crystal, symmetry, method, result
ScHfAl2, Cmmm, r²SCAN, bulk modulus 98 GPa
cubic indium metal, "P4132, no. 213", r²SCAN, absorption of a small sphere in water (400 to 700 nm) 3.9 μm²/μm³; absorption of a small sphere in water (700 to 1350 nm) 0.95 μm²/μm³
monoclinic PtY6As2Te3, "C2/m, no. 12", r2SCAN+rVV10, interband ε2 (0.5 eV) 38; interband ε2 (0.75 eV) 20; interband ε2 (1 eV) 12; interband ε2 (1.25 eV) 7.7; interband ε2 (1.5 eV) 4.8; interband ε2 (2 eV) 4.4
La3Zn3Sn2, Cmcm, r²SCAN, mean Bader charge (La) 1.43 e; mean Bader charge (Zn) -0.64 e; mean Bader charge (Sn) -1.18 e
trigonal CuPt2SrSi2, "P-3m1, no. 164", r²SCAN, width of hyperbolic range 1.98 eV; mean interband ε2 from 800 to 2500 nm 12
PdPtGe2, P21/m, r²SCAN, formation energy -0.46 eV per atom
CeCu6O8Br, Fm-3m, r²SCAN, quadrupole coupling size (O) 5.93 MHz; highest NQR line (O) 1.77 MHz; field gradient Vzz (Br) -0.66 ×10²¹ V/m²; field gradient's asymmetry (Br) 0.00; quadrupole coupling size (Br) 4.95 MHz; highest NQR line (Br) 2.47 MHz
monoclinic PuKO4, "C2/c, no. 15", r2SCAN shifted to the HSE06 gap, refractive index at 589 nm (at 48° from c) 2.02; refractive index at 589 nm (at 32° from a) 2.25; refractive index at 589 nm (along b) 2.25
tetragonal Ir4YSi2, "P42/mnm, no. 136", r²SCAN, interband ε2 (0.5 eV) 28; interband ε2 (0.75 eV) 22; interband ε2 (1 eV) 21; interband ε2 (1.25 eV) 20; interband ε2 (1.5 eV) 23; interband ε2 (2 eV) 22
K4Y3USe8, R-3m, r2SCAN+rVV10, other spins edge below the valence band top 2.07 eV; other spins edge above the conduction band bottom 0.13 eV
Y4Ni4Bi3Sb5, P-4m2, r²SCAN, formation energy -0.70 eV per atom
Na3Sr2NpO6, C2/m, HSE, calculated band gap 3.12 eV